| crystal | symmetry | case | functional | remark | result |
|---|---|---|---|---|---|
| Ag₂BeSe₄Si | I-4 | Br-on-Se substitution (Br_Se), 1 out of 16 | SCAN+rVV10 | - | net spin magnetisation per cell 1 μB; largest on-site spin moment 0.241 μB |
| perovskite GeO₃Zn | Pnma | Co-on-Ge substitution (Co_Ge), 1 out of 8 | vdW-DF-cx | - | net spin magnetisation per cell 1 μB; largest on-site spin moment 0.658 μB |
| Hg₂S₆TeZn₅ | R3m | Bi-on-S substitution (Bi_S) (site 2 of 6), 1 out of 18 | DFT (PBEsol) | doubtful | net spin magnetisation per cell 0.472 μB; largest on-site spin moment 0.102 μB |
| rhombohedral BaO₃Ti | - | Rh-on-Ti substitution (Rh_Ti), 1 out of 7 | r2SCAN meta-GGA | - | net spin magnetisation per cell 1 μB; largest on-site spin moment 0.543 μB |
| TeI4 | P-1 | neutral I vacancy (site 4 of 4), 30-atom cell | HSE06+D3(BJ) | - | net spin magnetisation per cell 1 μB; largest on-site spin moment 0.371 μB |
| stannite Cu2ZnSiTe4 | I-42m | Mo substituting for Zn, 1 in 4 | BEEF-vdW | doubtful: the moment doesn't fit the electron count, so bands are partly filled on this k-mesh | net spin magnetisation per cell 1.851 μB; largest on-site spin moment 1.275 μB |
| GaInSSe | C2/m | Pb-on-Ga substitution (Pb_Ga), 1 out of 6 | DFT-LDA | doubtful: the moment doesn't fit the electron count, so bands are partly filled on this k-mesh | net spin magnetisation per cell 0.785 μB; largest on-site spin moment 0.122 μB |
| BeCd₄Te₅ | I-4 | Tl-on-Cd substitution (Tl_Cd), 1 out of 12 | mBEEF | doubtful: the moment doesn't fit the electron count, so bands are partly filled on this k-mesh | net spin magnetisation per cell 0.765 μB; largest on-site spin moment 0.132 μB |
| Cl₆In₂ScTl | R3 | Zn-on-Tl substitution (Zn_Tl), 1 out of 4 | DFT (PBEsol) | - | net spin magnetisation per cell 1 μB; largest on-site spin moment 0.202 μB |
| hexagonal GaO₃Y | P6₃cm | Pb-on-Ga substitution (Pb_Ga), 1 out of 6 | rVV10 | doubtful: the moment doesn't fit the electron count, so bands are partly filled on this k-mesh | net spin magnetisation per cell 0.877 μB; largest on-site spin moment 0.188 μB |
| Al₂As₅B₂Ga | R3m | Pb-on-Ga substitution (Pb_Ga), 1 out of 4 | TASK | doubtful: the moment doesn't fit the electron count, so bands are partly filled on this k-mesh | net spin magnetisation per cell 0.664 μB; largest on-site spin moment 0.119 μB |
| In2Ga6AsSe7 | P1 | middle pair | r2SCAN+D3(BJ) | - | net spin magnetisation per cell 0.000 μB; largest on-site spin moment 0.000 μB |
| Mo₃N₄Ru | P-6m2 | Mn-on-Mo substitution (Mn_Mo) (site 4 of 4), 16.7% Mn substitution | r2SCAN meta-GGA | doubtful: this method may have relaxed the cell to another structure than the given one | net spin magnetisation per cell 6.254 μB; largest on-site spin moment 3.388 μB |
| LaTiNbO6 | C2 | N substituting for O (site 2 of 6), 1 in 24 | r2SCAN meta-GGA | - | net spin magnetisation per cell 1 μB; largest on-site spin moment 0.616 μB |
| ordered WSe₁.₅Te₀.₅ | Pmm2 | Bi-on-W substitution (Bi_W) (site 1 of 4), 1 out of 8 | r2SCAN+rVV10 | - | net spin magnetisation per cell 1 μB; largest on-site spin moment 0.236 μB |
| AcNaTe₂ | R-3m | neutral native Ac interstitial (Acᵢ), 28-site supercell | HSE06 hybrid DFT | doubtful | net spin magnetisation per cell 3 μB |
| Ag₂BiO₃ | Pnn2 | Br-on-O substitution (Br_O) (site 1 of 3), 1 out of 12 | OFR2 | - | net spin magnetisation per cell 1.001 μB; largest on-site spin moment 0.145 μB |
| KYIn2Br6 | R3 | neutral Y-on-In antisite (site 1 of 2), 30-atom cell | MS0 | - | net spin magnetisation per cell 2 μB; largest on-site spin moment 0.511 μB |
| AmBrO | - | Y-on-Am substitution (Y_Am) in a sheet, 12.5% Y substitution | r2SCAN meta-GGA | - | net spin magnetisation per cell 42 μB; largest on-site spin moment 6.023 μB |
| CdSe₃Te₃Zn₅ | Cm | Sb-on-Se substitution (Sb_Se) (site 2 of 3), 1 out of 9 | DFT (PBEsol) | doubtful | net spin magnetisation per cell 0.251 μB; largest on-site spin moment 0.046 μB |
| H-type La2Si2O7 | P-1 | neutral Si vacancy (site 1 of 4), 44-atom cell | PBEsol+SOC | - | net spin magnetisation per cell 1.985 μB; largest on-site spin moment 0.773 μB; maximum absolute site-resolved orbital moment m_orb 0.001 μB |
| In₇Te₁₀ | R32 | Ti-on-In substitution (Ti_In) (site 1 of 3), 1 out of 14 | r2SCAN meta-GGA | - | net spin magnetisation per cell 1 μB; largest on-site spin moment 0.974 μB |
| CdHg₄Te₈Zn₃ | Cmm2 | neutral native Hg interstitial (Hgᵢ), 32-site supercell | DD-r2SCANH | doubtful | net spin magnetisation per cell 0.000 μB |
| Rb4Au2O | C2/m | neutral Rb vacancy (16-fold site), 35-atom cell | r2SCAN+D3(BJ)-ATM | - | net spin magnetisation per cell 1 μB; largest on-site spin moment 0.098 μB |